Computed values

- PtAlO2 (R-3m): a learned potential, on a structure that the potential relaxed and DFT didn't volume by a learned potential, on a structure that it relaxed and DFT didn't 10.19 Å³ per atom, formation energy by a learned potential, on a structure that it relaxed and DFT didn't -2.285 eV per atom, energy above rivals by a learned potential, on a structure that it relaxed and DFT didn't 9 meV per atom
- LiCuMn₅Te₈ (P4̄2m, no. 111), wavelength: 633, thickness: 10: r2SCAN redness a* -6, yellowness b* -17, chroma C* 18, share of sunlight that a flat surface absorbs 62 %, transmittance of daylight through a film 10 nm thick 84 %, width of the hyperbolic range of photon energy 0.00 eV
- TaRuOsIn (F4̄3m, no. 216): r2SCAN+rVV10 shear modulus 134 GPa, Young's modulus 345 GPa
- Be₄HfN₄ (I4/m, no. 87): r2SCAN, without spin-orbit coupling, over all directions mean electron effective mass 0.57 m_e
- 4H-GaN: an independent-particle absorption spectrum (r2SCAN, shifted to HSE06's gap) computed height of the onset of absorption above the band gap 0.02 eV, birefringence at 589 nm 0.016, refractive index at 589 nm 2.30; vs measured: GaN (wurtzite, P63mc): refractive index 2.4 (at 555 nm, 300 K)
- Sr₁₂Nd₄O₁₅ (Im3̄m, no. 229), (210) surface plane: r2SCAN surface energy 0.8 J/m2
- TlGdTi₂O₆ (Pmc2₁, no. 26): r2SCAN bulk modulus 136 GPa
- OsMo₂Te₄ (P1̄, no. 2), temperature: 300: r2SCAN+rVV10 lattice thermal conductivity along c at 300 K by the Boltzmann equation in r2SCAN 7.68 W/(m K)
- (NO)(PF₆) (P1, no. 1): HSE06 computed least direct gap 4.95 eV
- LuCo₂Si₂ (Pbcm, no. 57): r2SCAN density 8.61 g/cm³, energy above competing phases 173 meV/atom, cohesive energy 5.20 eV/atom, states at Fermi level 0.54 per eV per atom
- LiBiSe₂ (P3m1, no. 156): HSE06 with spin-orbit coupling where it matters, over all directions mean electron effective mass 0.41 m_e
- GeSiTe₃ (P3̄1m, no. 162): r2SCAN+rVV10 density 5.54 g/cm³, energy above competing phases 10 meV/atom, cohesive energy 3.34 eV/atom, states at Fermi level 0.46 per eV per atom
- breathing pyrochlore CuInCr₄S₈, temperature: 300, mass of: In, mass: 63.5: Boltzmann equation in r2SCAN, with In's mass set to 63.5 mean width of the phonons, as a share of their frequency, at 300 K by the Boltzmann equation in r2SCAN, with one element's mass changed 0.81 %, share of the lattice thermal conductivity that is tunnelling between modes at 300 K by the Boltzmann equation in r2SCAN, with one element's mass changed 1.56 %, share of the heat-carrying phonons' scattering that is by four-phonon collisions at 300 K by the Boltzmann equation in r2SCAN, with one element's mass changed 6.0 %, free path beyond which half of the heat is carried at 300 K by the Boltzmann equation in r2SCAN, with one element's mass changed 146.6 nm
- Bi₂ZrO₄S (P4/mmm, no. 123): HSE06 net magnetic moment 0.0 μB/atom
- PaAuSn (P6₃/mmc, no. 194), gap: HSE06: Meep, on PBEsol mask's difference in best focus between two pitches 11.5 nm, contrast of the mask's dense lines 92.2 %
- Zn4Sb3Te (I-42m): r2SCAN+rVV10 volume 27 Å³/atom
- TaNbC₂ (R3̄m, no. 166): r2SCAN with the coupling to phonons Sommerfeld coefficient γ in r2SCAN 5.76 mJ/(mol K²)
- Mg₃Al₄N₆ (P3̄m1, no. 164): evGW0 computed band gap 2.4 eV
- La₂BiSbO₄Se₂ (Amm2, no. 38), (100) surface plane: r2SCAN surface energy 0.9 J/m2
- CdZn₂BeTe₄ (P4̄m2, no. 115): r2SCAN+rVV10 density 5.61 g/cm³, energy above competing phases 29 meV/atom, cohesive energy 2.79 eV/atom
- Sn₃Te₂Se (Pnma, no. 62), temperature: 900, bands: hse06, carriers: electrons, doping: 19: strained cells' stresses (r2SCAN) longitudinal modulus, as AMSET was given it 37 GPa
- ordered LiGa₁.₄Al₀.₆SnSb (Pmm2, no. 25): r2SCAN+rVV10 volume 24 Å³/atom
- PbZrO3 (R3c): r2SCAN+rVV10 net magnetic moment 0.0 μB/atom
- FeCo₂Si₆ (P3̄m1, no. 164): r2SCAN, from the Fermi surface mean plasma frequency 4.61 eV
- Ga11SiO18 (Cm): r2SCAN, for the best-conducting or the mean polarisation photon energy at which transitions between bands give an ε2 of 1 for the best-conducting or the mean polarisation 5.96 eV, energy of the lowest plasmon for the best-conducting or the mean polarisation 1.40 eV
- MnCrSe₂ (C2/m, no. 12): r2SCAN largest atomic moment 4.35 μB, magnetisation 0.00 T, lead of parallel spins over the best other order -112 meV per magnetic atom
- RhSiSe (Pbca, no. 61): r2SCAN+rVV10 volume 17 Å³/atom
- Zn₂Si₅O₁₂ (P2₁2₁2₁, no. 19): r2SCAN formation energy -2.7 eV/atom
- HfNbONS₂ (P2₁, no. 4): r2SCAN electronic permittivity by r2SCAN 9.35
- MgGa₂SiAs₄ (I4̄2m, no. 121): HSEsol computed band gap 1.6 eV
- HfTa₉Nb₂C₆ (P31m, no. 157): r2SCAN, intrinsic part, bands filled at 300 K (remark: two meshes differ by 13) spin Hall conductivity in r2SCAN with the spin along its own flow 13 ħ/e S/cm
- Tl4CdNb2O8 (P-4): r2SCAN with independent particles and HSE06's gap, where absorption reaches 1 per μm (remark: by direct transitions alone, 0.23 eV above the indirect gap) photon energy at which absorption reaches 1 per μm 2.95 eV